Computed values

Ge3Si (10-10) surface (P6_3mc, #186), H-terminated 3.4 Å slab by LDA (remark: doubtful: it includes the strain energy of another functional's geometry) → excess energy per unit surface area vs. the bulk and free H2 molecules 0.121 J m⁻²
SnSi2Ge3 (11-20) surface (P3m1, #156), H-terminated 8.1 Å slab by r²SCAN → excess energy per unit surface area vs. the bulk and free H2 molecules 0.194 J m⁻²
3C-SiC (F-43m), (110) surface, 15.4 Å film, hydrogen-capped by PET-MAD-S 1.6+D3(BJ) (machine-learned potential) → excess energy per unit surface area vs. the bulk and free H2 molecules 0.285 J m⁻²
GeSi3 (11-20) surface (R3m, #160), H-terminated 5.8 Å slab by GGA-PBE (remark: doubtful: it includes the strain energy of another functional's geometry) → excess energy per unit surface area vs. the bulk and free H2 molecules 0.080 J m⁻²
SiGe (001) surface (C2/c, #15), H-terminated 4.8 Å slab by GGA-PBEsol → excess energy per unit surface area vs. the bulk and free H2 molecules 0.229 J m⁻²
SiSn (11-20) surface (P6_3mc, #186), H-terminated 4.2 Å slab by r²SCAN → excess energy per unit surface area vs. the bulk and free H2 molecules 0.292 J m⁻²
Si (001) surface, H-terminated 8.2 Å slab by AM05 → excess energy per unit surface area vs. the bulk and free H2 molecules 0.460 J m⁻²
Si3GeSn2 (11-20) surface (P3m1, #156), H-terminated 6.3 Å slab by LDA (remark: doubtful: it includes the strain energy of another functional's geometry) → excess energy per unit surface area vs. the bulk and free H2 molecules 0.038 J m⁻²
diamond-cubic Ge (Fd-3m), (110) surface, 6.1 Å film, hydrogen-capped by GGA-PBE → excess energy per unit surface area vs. the bulk and free H2 molecules 0.324 J m⁻²
SnGeSi4 (Imm2), (010) surface, 4.0 Å film, hydrogen-capped by GGA-PBEsol → excess energy per unit surface area vs. the bulk and free H2 molecules 0.216 J m⁻²
diamond cubic Sn (110) surface, H-terminated 9.3 Å slab by GGA-PBEsol → excess energy per unit surface area vs. the bulk and free H2 molecules 0.479 J m⁻²
wurtzite SnC (11-20) surface, H-terminated 5.3 Å slab by PET-OMat-S (machine-learned potential) → excess energy per unit surface area vs. the bulk and free H2 molecules -0.301 J m⁻²
SnSi3 (11-20) surface (P3m1, #156), H-terminated 6.0 Å slab by PET-OMat-S (machine-learned potential) → excess energy per unit surface area vs. the bulk and free H2 molecules 0.051 J m⁻²
hexagonal diamond (C), (0001) facet, H-terminated 12.5 Å slab by PET-OMat-S (machine-learned potential) → excess energy per unit surface area vs. the bulk and free H2 molecules -1.127 J m⁻²
GeSi4 (100) surface (C2/m, #12), H-terminated 16.9 Å slab by GGA-PBE → excess energy per unit surface area vs. the bulk and free H2 molecules 0.271 J m⁻²
SnSi5 (11-20) surface (P3m1, #156), H-terminated 6.0 Å slab by PET-OMAD-S (machine-learned potential) → excess energy per unit surface area vs. the bulk and free H2 molecules 0.111 J m⁻²
Sn2GeSi (001) surface (C2/m, #12), H-terminated 7.5 Å slab by GGA-PBE → excess energy per unit surface area vs. the bulk and free H2 molecules 0.684 J m⁻²
Ge2Si (Imma), (100) surface, 4.0 Å film, hydrogen-capped by revPBE (remark: doubtful: it includes the strain energy of another functional's geometry) → excess energy per unit surface area vs. the bulk and free H2 molecules 0.282 J m⁻²
Sn2SiGe3 (11-20) surface (P3m1, #156), H-terminated 4.2 Å slab by PET-OMAD-S (machine-learned potential) → excess energy per unit surface area vs. the bulk and free H2 molecules 0.294 J m⁻²
Si3Ge2Sn (11-20) surface (P3m1, #156), H-terminated 8.1 Å slab by LDA (remark: doubtful: it includes the strain energy of another functional's geometry) → excess energy per unit surface area vs. the bulk and free H2 molecules 0.003 J m⁻²
SnGe (P63mc), (10-10) surface, 11.2 Å film, hydrogen-capped by PET-OMAD-S (machine-learned potential) → excess energy per unit surface area vs. the bulk and free H2 molecules 0.361 J m⁻²
SnGe3 (R3m), (11-20) surface, 6.3 Å film, hydrogen-capped by GGA-PBEsol → excess energy per unit surface area vs. the bulk and free H2 molecules 0.358 J m⁻²
GeSi2 (001) surface (C2/m, #12), H-terminated 13.5 Å slab by LDA (remark: doubtful: it includes the strain energy of another functional's geometry) → excess energy per unit surface area vs. the bulk and free H2 molecules 0.103 J m⁻²